Computed values

F-covered monoclinic HfO2(-111), 18.3 F atoms/nm², reaction Hf* + 4 F* + 2 CF3COOH(g) → Hf vacancy + HfF2(CF3COO)2(g) + 2 HF(g) at a top Hf atom (originally bonded to 6 F; already out on the surface, 6.3 Å from its lattice site), in a rebuilt form of the surface, 1.31 nm² cell by rev-vdW-DF2//r2SCAN+rVV10 (remark: r2SCAN+rVV10 missed its lab check on which materials etch; the surface has many rebuilt forms, and lower ones may exist; the surface is metastable, as it has a lower form) -> ΔE_overall per atom removed 2.52 eV
(-111) surface of HfF4, reaction Hf* + 4 F* + 4 Zn(C2H5)2(g) → Hf vacancy + Hf(C2H5)4(g) + 4 ZnF(C2H5)(g) at a top Hf atom (originally bonded to 6 F), 1.78 nm² cell by r2SCAN+rVV10 (remark: this method missed its lab check on which materials etch) -> ΔE_overall per atom removed 7.84 eV
(001) surface of SnF4, reaction Sn* + 4 F* + en(g) → Sn vacancy + SnF4(en)(g) (en = ethylenediamine) at a top Sn atom (originally bonded to 6 F), 1.65 nm² cell by r2SCAN+rVV10 (remark: not checked against measurements) -> ΔE_overall per atom removed 2.08 eV
bulk AlF3 [R-3c], etch reaction AlF3(s) + 2 H2O(g) → AlF(OH)2(g) + 2 HF(g) by ωB97M-V//r2SCAN+rVV10 (remark: only r2SCAN+rVV10 has a lab check's verdict) -> ΔE_overall per atom removed 4.16 eV